Simulation summary

Calculations on the fluorine–lithium complex (F<sub>i</sub>–Li<sub>Zn</sub>) in indium gallium zinc oxide in P2/m (Ga and Zn ordered in rows, charge -1, spin 1/2, about C1 symmetry, nucleus: Ga with 1 F at 1.87 Å and 5 O at 1.90 to 2.14 Å, 2.14 Å from the atom with the most spin) with DD-PBE0 on HSE06 geometries (remark: the isotropic part lacks core polarization) yield an isotropic hyperfine parameter a(⁶⁹Ga) of -40.3 MHz and a b(⁶⁹Ga) (axial hf term, A∥ = a + 2b) of 0.80 MHz. Calculations on an O atom (neighbours Ga at 1.81 Å (which has 4 O), Ga at 1.91 Å (3 O), Zn at 1.94 Å (4 O); 3.16 Å from the defect) at an O vacancy (charge 0; the missing O was bonded to 3 Ga; nearest metals Ga at 1.6 Å, Ga at 1.6 Å, Ga at 2.9 Å, Zn at 3.7 Å and Ga at 3.7 Å) in amorphous ternary oxide containing gallium and zinc in a mole ratio of 5 to 1 with HSE06 ΔSCF on r2SCAN geometries (remark: not checked against measurements; a learned potential made the glass) yield a ΔE<sub>B</sub>(O 1s) with respect to the pristine-film O average of -0.75 eV.